First-principles data

r2SCAN-D4//ωB97X-D3(BJ) gives the gas-phase dissociative ionization e⁻ + SiMe3(OMe) → SiMe2(OMe)⁺ + CH3 + 2 e⁻ (remark: not checked against measurements) a reaction threshold energy from thermochemistry at 0 K of 9.73 eV.

B2GP-PLYP-D3(BJ)//ωB97X-D3(BJ) predicts that the gas-phase dissociative electron attachment e⁻ + Hf(NMe2)3(NEtMe) → Hf(NMe2)3⁻ + NEtMe (remark: not checked against measurements) has a reaction threshold energy from thermochemistry at 0 K of 4.00 eV.

B2GP-PLYP-D3(BJ)//ωB97X-D3(BJ) predicts that the gas-phase dissociative ionization e⁻ + AsMe2(SMe) → AsMe(SMe)⁺ + CH3 + 2 e⁻ (remark: not checked against measurements) has a reaction threshold energy from thermochemistry at 0 K of 9.58 eV.

CCSD(T)//ωB97X-D3(BJ) predicts that the GeBr3⁻ + I dissociation channel of electron attachment to an isolated GeBr3I molecule (remark: not checked against measurements) has a reaction threshold energy from thermochemistry at 0 K of -1.45 eV.

r2SCAN-D4//ωB97X-D3(BJ) gives the gas-phase dissociative electron attachment e⁻ + ScCl2(SMe) → ScCl2⁻ + SMe (remark: not checked against measurements) a reaction threshold energy from thermochemistry at 0 K of 2.32 eV.

B2GP-PLYP-D3(BJ)//ωB97X-D3(BJ) predicts that the ionizing electron–Sn(NCO)4 collision in the gas phase that yields the Sn(NCO)3 cation, a neutral NCO fragment and 2 free electrons (remark: not checked against measurements) has a reaction threshold energy from thermochemistry at 0 K of 12.25 eV.

ωB97M-V//ωB97X-D3(BJ) gives the gas-phase dissociative electron attachment e⁻ + MgCl(NMe2) → Mg(NMe2) + Cl⁻ (remark: not checked against measurements) a reaction threshold energy from thermochemistry at 0 K of 1.32 eV.

B2GP-PLYP-D3(BJ)//ωB97X-D3(BJ) gives the gas-phase ion-pair formation e⁻ + InEtCl2 → InEtCl⁺ + Cl⁻ + e⁻ (remark: not checked against measurements) a reaction threshold energy from thermochemistry at 0 K of 7.14 eV.

CCSD(T)//ωB97X-D3(BJ) gives dissociative electron capture by gaseous AlCl2(NH3) to give AlCl(NH3) + Cl⁻ (remark: not checked against measurements) a reaction threshold energy from thermochemistry at 0 K of 0.18 eV.

PBE0-D3(BJ)//ωB97X-D3(BJ) predicts that the ionizing electron–Mo(C2H4)(CO)3 collision in the gas phase that yields the Mo(C2H4)(CO)2 cation, a neutral CO fragment and 2 free electrons (remark: not checked against measurements; a ground state's spin is unsure) has a reaction threshold energy from thermochemistry at 0 K of 9.26 eV.

PBE0-D3(BJ)//ωB97X-D3(BJ) gives the gas-phase ion-pair formation e⁻ + CH2=NH → H2CN⁺ (rearranged) + H⁻ + e⁻ (parent molecule: methanimine) (remark: not checked against measurements) a reaction threshold energy from thermochemistry at 0 K of 10.58 eV.

B2GP-PLYP-D3(BJ)//ωB97X-D3(BJ) predicts that the gas-phase dissociative ionization e⁻ + SeCl(NEtMe) → SeCl + NEtMe⁺ (rearranged) + 2 e⁻ (remark: not checked against measurements) has a reaction threshold energy from thermochemistry at 0 K of 7.52 eV.

PBE0-D3(BJ)//ωB97X-D3(BJ) predicts that the gas-phase dissociative ionization e⁻ + ScCl2 → ScCl⁺ + Cl + 2 e⁻ (remark: not checked against measurements) has a reaction threshold energy from thermochemistry at 0 K of 11.39 eV.

B2GP-PLYP-D3(BJ)//ωB97X-D3(BJ) gives the gas-phase dissociative electron attachment e⁻ + C2F5Cl → CF2Cl⁻ + CF3 (parent molecule: chloropentafluoroethane) (remark: not checked against measurements) a reaction threshold energy from thermochemistry at 0 K of 1.88 eV.

ωB97M-V//ωB97X-D3(BJ) predicts that dissociative electron capture by gaseous As2H4 to give AsH2AsH + H⁻ (parent molecule: diarsane) (remark: not checked against measurements) has a reaction threshold energy from thermochemistry at 0 K of 2.27 eV.

PBE0-D3(BJ)//ωB97X-D3(BJ) predicts that the gas-phase dissociative electron attachment e⁻ + SiH2(SMe2) → SiH(SMe2) + H⁻ (remark: not checked against measurements) has a reaction threshold energy from thermochemistry at 0 K of 2.51 eV.

r2SCAN-D4//ωB97X-D3(BJ) predicts that the inelastic electron–FNO2 collision yielding the anion O⁻ and a FNO⁺ cation made of loosely bound fragments in the gas phase (remark: not checked against measurements) has a reaction threshold energy from thermochemistry at 0 K of 14.02 eV.

PBE0-D3(BJ)//ωB97X-D3(BJ) predicts that dissociative electron capture by gaseous YO(OH) to give Y(OH) + O⁻ (remark: not checked against measurements) has a reaction threshold energy from thermochemistry at 0 K of 4.79 eV.

B2GP-PLYP-D3(BJ)//ωB97X-D3(BJ) gives the ionizing electron–InBr3(CO) collision in the gas phase that yields the InBr3 cation, a neutral CO fragment and 2 free electrons (remark: not checked against measurements) a reaction threshold energy from thermochemistry at 0 K of 10.47 eV.

ωB97M-V//ωB97X-D3(BJ) gives the gas-phase dissociative electron attachment e⁻ + EtCHO → CH3CHCHO + H⁻ (parent molecule: propanal) (remark: not checked against measurements) a reaction threshold energy from thermochemistry at 0 K of 3.01 eV.

PBE0-D3(BJ)//ωB97X-D3(BJ) predicts that the gas-phase ion-pair formation e⁻ + ZnCl(OEt) → ZnCl⁻ + OEt⁺ (rearranged) + e⁻ (remark: not checked against measurements) has a reaction threshold energy from thermochemistry at 0 K of 7.63 eV.

CCSD(T)//ωB97X-D3(BJ) predicts that the electron-induced heterolytic cleavage ScCl2I → ScClI⁺ + Cl⁻ in the gas phase (remark: not checked against measurements) has a reaction threshold energy from thermochemistry at 0 K of 8.72 eV.

CCSD(T)//ωB97X-D3(BJ) predicts that dissociative electron capture by gaseous TaO2 to give TaO + O⁻ (remark: not checked against measurements) has a reaction threshold energy from thermochemistry at 0 K of 5.26 eV.

CCSD(T)//ωB97X-D3(BJ) predicts that the gas-phase dissociative ionization e⁻ + Zn(OH) → Zn⁺ + OH + 2 e⁻ (remark: not checked against measurements) has a reaction threshold energy from thermochemistry at 0 K of 11.22 eV.